Calculations on an isolated pair of neutral Y and Tl atoms (lowest electronic state found, spin-unrestricted) with scalar-relativistic r2SCAN (remark: spin-contaminated, so the true ground state's may differ) yield a net number of unpaired spins at a separation of 2.2 Å of 2, a net number of unpaired spins at a separation of 2.4 Å of 2 and a net number of unpaired spins at a separation of 2.6 Å of 2.
With HSE06, we obtain for a Si dangling bond (backed by two C and one N) near the interface of nitrided SiO2 on 4H-SiC(11-20) (0.6 Å into the 4H-SiC from interface 2, total charge 0, reaction: Si• + HF → Si-F + H) (remark: one path at one site in one model; not checked against measurements) an EIS − E(DB⁰) − E(HF, gas) of 0.48 eV, a ΔETS vs. DB⁰ + HF(g) of 1.26 eV, an energy of the reaction-path end point relative to the neutral dangling bond and HF at infinite separation of -0.40 eV and an asymptotic reaction energy (separated reactants to separated products) of -0.52 eV.
Calculations on a Ga atom (bonded to 5 O; 3.32 Å from the defect) at interstitial H (charge -1; as H on metal; nearest metals Ga at 1.6 Å, Zn at 2.5 Å, Zn at 2.8 Å, Ga at 3.1 Å and Ga at 3.2 Å) in amorphous InGaZnO₄ quenched at 270 K/ps with r2SCAN (remark: such values missed their lab check; a learned potential made the glass; usually not the lowest form at this charge) yield a nuclear quadrupole coupling constant C_Q of ⁷¹Ga of -11.8 MHz and a η (EFG) of 0.71.
Calculations on a Fᵢ-V_Si pair in Si-I (charge 0, spin 1/2, about Cs symmetry, nucleus: Si with 4 Si at 2.35 to 2.36 Å, 3.72 Å from the atom with the most spin) with PBEsol on HSE06 geometries yield a site spin magnetisation (Voronoi-cell integration) of 0.037 electrons.
Calculations on Ga_B in cubic BAs (with 1 × 10²⁰ cm⁻³ of charge-neutral defects) with HSE06 (partly with r2SCAN force constants) + T-matrix and Boltzmann transport (remark: the same calculation in r2SCAN missed its lab check) yield a lattice thermal conductivity κL at 300 K in the mass-only approximation for defect scattering of 262 W/(m K) and a lattice thermal conductivity at 300 K with defect scattering from force-constant changes only of 260 W/(m K).
Calculations on the gas-phase reaction Ru(cymene) + Si(NH2)4 → RuH(NHSi(NH2)3)(cymene) (second reactant: a molecular model of an amino group; surface modeled: silicon nitride; cymene: p-cymene) with transition-state theory with Eckart tunneling on PW6B95-D3(BJ)//ωB97X-D3(BJ) (ωB97X-V for some structures) (remark: not checked against measurements; another of the model's groups binds in the highest saddle, which may lie too low; needs a change of spin, so may be far slower; overstated, as the saddle lies below the reactants) yield a log10 of the high-pressure-limit rate constant (cm³ molecule⁻¹ s⁻¹) for the singlet pathway at 100 °C of -9.6, a log10 of the high-pressure-limit rate constant (cm³ molecule⁻¹ s⁻¹) for the singlet pathway at 200 °C of -9.5, a log10 of the high-pressure-limit rate constant (cm³ molecule⁻¹ s⁻¹) for the singlet pathway at 300 °C of -9.6 and a log10 of the high-pressure-limit rate constant (cm³ molecule⁻¹ s⁻¹) for the singlet pathway at 400 °C of -10.2.
Calculations on Zn_Si in α-quartz SiO₂ (P3₂21) (charge -1, spin 1/2, about C2 symmetry, nucleus: Si with 4 O at 1.59 to 1.63 Å, 1.59 Å from the atom with the most spin, mean of 2 alike) with HSE06 (remark: the isotropic part lacks core polarization) yield a ²⁹Si HFC Axx (principal value of smallest magnitude) of 6.66 MHz, an intermediate-magnitude principal value of the ²⁹Si hyperfine tensor of 8.61 MHz and a ²⁹Si principal hyperfine coupling constant of largest magnitude of 9.11 MHz.
Calculations on wurtzite Ga₀.₇₅Sc₀.₂₅N alloyed with Y at 12.5% of the cation sites (fully relaxed Ga₃₀Sc₁₂Y₆N₄₈ supercell, one special quasi-random structure) with PBEsol (remark: not checked against measurements) yield an ε⊥^S (static, E ⊥ c) of 11.76 and a low-frequency dielectric constant for E ∥ c, clamped cell of 16.03.
With RPBE//r2SCAN+rVV10, we obtain for the removal of one surface atom as SiF4(g) on rearranged bare β-Si₃N₄(0001) after 3-for-1 replacement of nitrogen by fluorine (4.0 N replaced per nm²) (1.50 nm^2 surface supercell) (remark: not checked against measurements; a rebuilt layer, which a real surface needn't reach; an upper bound) a minimum removal energy over the sites sampled, any ligands coming from the surface of 4.19 eV.
With r2SCAN+rVV10 in VASP, we obtain for TiCl₄ adsorbed on bare 4H-SiC(112̄0) (non-dissociative adsorption, θ = 0.93 nm⁻²) (remark: this method missed its lab check) a ΔE_ads (negative means binding) of -3.06 eV.
With r2SCAN-D4//ωB97X-D3(BJ), we obtain for the gas-phase dissociative electron attachment e⁻ + Hf(NH2)3 → Hf(NH2)2 + NH2⁻ (remark: not checked against measurements; the spin-orbit correction may lower a closed shell slightly too much) a thermochemical threshold at 0 K of 4.13 eV.
With HSE06, we obtain for N_O in MgO (Fm3̄m) (remark: a charge may not be stable; the carriers may be the host's own; the host's gap may be too narrow; not checked against measurements) a transition level ε(3+/+) measured from the VBM of 0.17 eV and a transition level ε(3+/+) measured down from the CBM of 6.36 eV.
Calculations on polar orthorhombic (Pca21) ZrO₂ with Y on 6.25% of the cation sites and compensating vacancies on 1.56% of the O sites ((001) film, -2% biaxial strain, Zr₃₀Y₂O₆₃ SQS cell, single domain, axis 1 = long axis, axis 3 ∥ P (fluorite reference)) with r2SCAN+rVV10 (remark: not checked against measurements; functionals disagree widely) yield a 33 component of the piezoelectric stress tensor e of -0.95 C/m².
With r2SCAN on HSE06 geometries, we obtain for a V_Al-Si_Al pair in sapphire (Al₂O₃) (charge 0, spin 1, about C1 symmetry, nucleus: Al with 6 O at 1.84 to 1.99 Å, 1.87 Å from the atom with the most spin, mean of 2 alike) a quadrupole coupling constant CQ(²⁷Al) of -1.63 MHz and a site spin magnetisation (Voronoi-cell integration) of -0.005 electrons.
With r2SCAN+rVV10//rev-vdW-DF2, we obtain for the dissociation of adsorbed CHCHCHCHCH into adsorbed CHCHCHCHC and H on Ru(0001) (remark: the same calculation in rev-vdW-DF2 missed its lab check) a reaction barrier measured from the adsorbed reactant of 0.14 eV.
With one-shot HSE06 on r2SCAN+rVV10 orbitals and geometries, we obtain for a free-standing (001) film of 6 cation layers cut from monoclinic (P21/c) HfO2 (2×1 cell, bare, doped with 2 Al for Hf and 1 O vacancy per 53 Å² cell, dopants in the outermost cation layer) (remark: not checked against measurements) a solution energy relative to corundum and monoclinic HfO₂ of 0.174 eV per Al.